PBEsol run on Ti2NbN3 [I4/mmm] finished: elastic constant C33 = 673.1 GPa, elastic constant C44 = 142.0 GPa, Poisson's ratio (Hill average) = 0.252, longitudinal speed of sound in a polycrystal = 9.222 km/s, transverse speed of sound in a polycrystal = 5.310 km/s, elastic Debye temperature = 821.8 K
PBEsol run on TaVB4 [No. 191] finished: elastic constant C33 = 488.6 GPa, elastic constant C44 = 238.9 GPa, Poisson's ratio (Hill average) = 0.196, longitudinal speed of sound in a polycrystal = 8.264 km/s, transverse speed of sound in a polycrystal = 5.084 km/s, elastic Debye temperature = 822.4 K
HSE06 run on SrCaCu2Si2 [No. 99] finished: elastic constant C33 = 66.96 GPa, elastic constant C44 = 35.68 GPa, Poisson's ratio (Hill average) = 0.226, longitudinal speed of sound in a polycrystal = 4.963 km/s, transverse speed of sound in a polycrystal = 2.952 km/s, elastic Debye temperature = 353.9 K
PBEsol run on CsRbCa2Bi2 [No. 99] finished: elastic constant C33 = 26.51 GPa, elastic constant C44 = 5.90 GPa, Poisson's ratio (Hill average) = 0.278, longitudinal speed of sound in a polycrystal = 2.507 km/s, transverse speed of sound in a polycrystal = 1.390 km/s, elastic Debye temperature = 131.8 K
PBEsol run on Mg4RhZn [No. 123] finished: elastic constant C33 = 60.87 GPa, elastic constant C44 = 60.88 GPa, Drude plasma energy (in the basal plane) = 5.783 eV, resistivity times mean free path, ρλ (mean over directions) = 13.85 10⁻¹⁶ Ω m², resistivity times mean free path, ρλ (in the basal plane) = 14.99 10⁻¹⁶ Ω m², resistivity times mean free path, ρλ (along c) = 12.02 10⁻¹⁶ Ω m²
PBEsol run on CaPdCuGa2 [No. 119] finished: elastic constant C33 = 111.3 GPa, elastic constant C44 = 20.97 GPa, Drude plasma energy (mean over directions) = 6.077 eV, Drude plasma energy (in the basal plane) = 6.113 eV, Drude plasma energy (along c) = 6.004 eV, resistivity times mean free path, ρλ (mean over directions) = 10.32 10⁻¹⁶ Ω m²
HISS run on CaIrN [No. 131] (remark: doubtful: it relaxed to a cell whose proportions differ from the given one's by over 8%) finished: elastic constant C33 = 128.5 GPa, elastic constant C44 = 37.33 GPa, Poisson's ratio (Hill average) = 0.283, longitudinal speed of sound in a polycrystal = 5.218 km/s, transverse speed of sound in a polycrystal = 2.870 km/s, elastic Debye temperature = 373.9 K
PBEsol run on NbZrN [P4/nmm] finished: elastic constant C33 = 288.0 GPa, elastic constant C44 = 49.42 GPa, Drude plasma energy (mean over directions) = 4.920 eV, Drude plasma energy (in the basal plane) = 5.799 eV, resistivity times mean free path, ρλ (mean over directions) = 10.66 10⁻¹⁶ Ω m², resistivity times mean free path, ρλ (in the basal plane) = 7.880 10⁻¹⁶ Ω m²
PBEsol run on Sr3Lu2O5Te [P4/mmm] finished: elastic constant C33 = 104.3 GPa, elastic constant C44 = 28.08 GPa, median energy of the optical transitions = 6.044 eV, Poisson's ratio (Hill average) = 0.311, longitudinal speed of sound in a polycrystal = 4.418 km/s, transverse speed of sound in a polycrystal = 2.313 km/s
PBEsol run on Y3Ni2CuAl3 [No. 189] finished: elastic constant C33 = 135.0 GPa, elastic constant C44 = 67.97 GPa, Poisson's ratio (Hill average) = 0.299, longitudinal speed of sound in a polycrystal = 5.388 km/s, transverse speed of sound in a polycrystal = 2.884 km/s, elastic Debye temperature = 366.8 K
PBEsol run on Zr3Rh2In3 [No. 189] finished: elastic constant C33 = 182.2 GPa, elastic constant C44 = 70.98 GPa, Poisson's ratio (Hill average) = 0.297, longitudinal speed of sound in a polycrystal = 4.931 km/s, transverse speed of sound in a polycrystal = 2.649 km/s, elastic Debye temperature = 327.0 K
HSE06+D3(BJ) run on Ti2Mo2S5Te3 [No. 156] finished: elastic constant C33 = 79.79 GPa, elastic constant C44 = 19.39 GPa, Poisson's ratio (Hill average) = 0.296
PBEsol run on Al2PBi [No. 122] finished: elastic constant C33 = 89.66 GPa, elastic constant C44 = 43.43 GPa, Poisson's ratio (Hill average) = 0.277, longitudinal speed of sound in a polycrystal = 4.691 km/s, transverse speed of sound in a polycrystal = 2.606 km/s, elastic Debye temperature = 294.0 K
HSE06 run on FePd3Al4 [No. 123] finished: elastic constant C33 = 244.8 GPa, elastic constant C44 = 101.3 GPa, Poisson's ratio (Hill average) = 0.289, longitudinal speed of sound in a polycrystal = 6.206 km/s, transverse speed of sound in a polycrystal = 3.378 km/s, elastic Debye temperature = 471.8 K
HISS+SOC run on RbCaSbBr6 [P312] finished: elastic constant C33 = 9.91 GPa, elastic constant C44 = 4.74 GPa, Poisson's ratio (Hill average) = 0.325, longitudinal speed of sound in a polycrystal = 2.238 km/s, transverse speed of sound in a polycrystal = 1.139 km/s, elastic Debye temperature = 111.2 K
PBEsol run on Zr2GeN [P63/mmc] finished: elastic constant C33 = 269.0 GPa, elastic constant C44 = 122.1 GPa, Poisson's ratio (Hill average) = 0.285, longitudinal speed of sound in a polycrystal = 6.243 km/s, transverse speed of sound in a polycrystal = 3.423 km/s, elastic Debye temperature = 455.9 K
PBEsol run on CaHgO2 [No. 166] finished: elastic constant C33 = 256.2 GPa, elastic constant C44 = 3.91 GPa, Poisson's ratio (Hill average) = 0.392
HSE12s run on Sr3CaBr8 [No. 139] finished: elastic constant C33 = 65.73 GPa, elastic constant C44 = 4.82 GPa, Poisson's ratio (Hill average) = 0.361, longitudinal speed of sound in a polycrystal = 3.323 km/s, transverse speed of sound in a polycrystal = 1.549 km/s, elastic Debye temperature = 162.0 K
PBEsol run on Cd2SnPbAs4 [No. 121] finished: elastic constant C33 = 68.34 GPa, elastic constant C44 = 27.39 GPa, Poisson's ratio (Hill average) = 0.331, longitudinal speed of sound in a polycrystal = 3.566 km/s, transverse speed of sound in a polycrystal = 1.791 km/s, elastic Debye temperature = 195.4 K
PBEsol run on LaPtAl4Ge2 [R-3m] finished: elastic constant C33 = 159.4 GPa, elastic constant C44 = 46.82 GPa, Poisson's ratio (Hill average) = 0.273, longitudinal speed of sound in a polycrystal = 5.107 km/s, transverse speed of sound in a polycrystal = 2.854 km/s, elastic Debye temperature = 347.7 K
PBEsol run on CaLaNi2As2 [No. 164] finished: elastic constant C33 = 111.7 GPa, elastic constant C44 = 44.81 GPa, Poisson's ratio (Hill average) = 0.290, longitudinal speed of sound in a polycrystal = 4.840 km/s, transverse speed of sound in a polycrystal = 2.632 km/s, elastic Debye temperature = 325.7 K
HSE06 run on Ba2Pt3 [R-3m] finished: elastic constant C33 = 79.73 GPa, elastic constant C44 = 22.97 GPa, Poisson's ratio (Hill average) = 0.312, longitudinal speed of sound in a polycrystal = 3.114 km/s, transverse speed of sound in a polycrystal = 1.628 km/s, elastic Debye temperature = 177.6 K
LDA run on Co2ZrGe2 [No. 139] finished: elastic constant C33 = 310.0 GPa, elastic constant C44 = 97.34 GPa, Poisson's ratio (Hill average) = 0.286, longitudinal speed of sound in a polycrystal = 6.041 km/s, transverse speed of sound in a polycrystal = 3.305 km/s, elastic Debye temperature = 458.3 K
rev-vdW-DF2 run on GaAlTeS [No. 156] finished: elastic constant C33 = 27.52 GPa, elastic constant C44 = 7.71 GPa, Poisson's ratio (Hill average) = 0.261